- CuGePS (R3m), conduction-band electrons: r2SCAN + SOC (remark: The undoped crystal's own electrons and holes change the coefficient by 10 μV/K or more up to 10¹⁹ per cm³ at 300 K, up to 10²⁰ at 600 K and up to 10²⁰ at 900 K, and the second set's often at heavier doping and lower temperature too. Those values hang on the gap, and on giving electrons and holes the same relaxation time. r2SCAN usually makes a gap too narrow. HSE06 gives these bands a gap of 0.63 eV) max. power factor/τ (T = 300 K) 12 ×10¹⁰ W/(m K² s), max. power factor/τ (T = 600 K) 41 ×10¹⁰ W/(m K² s), max. power factor/τ (T = 900 K) 83 ×10¹⁰ W/(m K² s)
- Te<sub>2</sub>Se (P6<sub>3</sub>mc), conduction-band electrons: r2SCAN + SOC (remark: The undoped crystal's own electrons and holes change the coefficient by 10 μV/K or more up to 10¹⁹ per cm³ at 600 K and up to 10²⁰ at 900 K, and the second set's often at heavier doping and lower temperature too. Those values hang on the gap, and on giving electrons and holes the same relaxation time. r2SCAN usually makes a gap too narrow. HSE06 gives these bands a gap of 0.41 eV) max. power factor/τ (T = 300 K) 7.2 ×10¹⁰ W/(m K² s), max. power factor/τ (T = 600 K) 20 ×10¹⁰ W/(m K² s), max. power factor/τ (T = 900 K) 31 ×10¹⁰ W/(m K² s)
- BaGa2Te4 (Cccm), electrons: r2SCAN + SOC (remark: The undoped crystal's own electrons and holes change the coefficient by 10 μV/K or more up to 10¹⁸ per cm³ at 900 K, and the second set's often at heavier doping and lower temperature too. Those values hang on the gap, and on giving electrons and holes the same relaxation time. r2SCAN usually makes a gap too narrow. HSE06 gives these bands a gap of 0.95 eV) max. power factor/τ (T = 300 K) 2.1 ×10¹⁰ W/(m K² s), max. power factor/τ (T = 600 K) 5.6 ×10¹⁰ W/(m K² s), max. power factor/τ (T = 900 K) 10 ×10¹⁰ W/(m K² s)
- hexagonal BiNa<sub>3</sub> (P6<sub>3</sub>/mmc), holes: r2SCAN + SOC (remark: The undoped crystal's own electrons and holes change the coefficient by 10 μV/K or more up to 10¹⁹ per cm³ at 300 K, up to 10²⁰ at 600 K and up to 10²⁰ at 900 K, and the second set's often at heavier doping and lower temperature too. Those values, of which some even have their sign reversed, hang on the gap, and on giving electrons and holes the same relaxation time. r2SCAN can close a real gap. HSE06 gives these bands a gap of 0.02 eV) max. power factor/τ (T = 300 K) 6.1 ×10¹⁰ W/(m K² s), max. power factor/τ (T = 600 K) 18 ×10¹⁰ W/(m K² s), max. power factor/τ (T = 900 K) 31 ×10¹⁰ W/(m K² s)